First-principles data

| compound | case | functional | remark | result |
|---|---|---|---|---|
| low-density amorphous InGaZnO₄ (5.53 g/cm³) | O atom (bonded to 1 In and 3 Zn; 3.09 Å from the defect) at an O vacancy holding two H (charge 0; as two H on metals; the missing O was bonded to 1 Ga and 2 Zn; nearest metals Zn at 1.7 Å, Ga at 2.2 Å, Zn at 2.6 Å, Zn at 3.3 Å and Ga at 3.7 Å) | HSE06 on r2SCAN geometries | such values missed their lab check; a learned potential made the glass; includes a lasting rearrangement of the glass | ¹⁷O quadrupolar coupling constant C_Q 2.15 MHz |
| amorphous In-Ga-O with In:Ga = 1:2 | O atom (bonded to 2 In and 1 Ga; 1.96 Å from the defect) at an O vacancy (charge +2; the missing O was bonded to 1 In and 2 Ga; nearest metals Ga at 1.8 Å, Ga at 2.2 Å, In at 2.7 Å, Ga at 3.5 Å and Ga at 3.5 Å) | r2SCAN meta-GGA | such values missed their lab check; a learned potential made the glass; includes a lasting rearrangement of the glass | ¹⁷O quadrupolar coupling constant C_Q 5.49 MHz; EFG tensor asymmetry 0.49 |
| a-Ga₂O₃ | O atom (bonded to 3 Ga; 3.84 Å from the defect) at an O vacancy holding two H (charge +2; as one H on metal and a hydroxyl; the missing O was bonded to 4 Ga; nearest metals Ga at 1.8 Å, Ga at 2.1 Å, Ga at 2.2 Å, Ga at 2.4 Å and Ga at 3.3 Å) | LAK on r2SCAN geometries | such values missed their lab check; a learned potential made the glass | ¹⁷O quadrupolar coupling constant C_Q 4.05 MHz |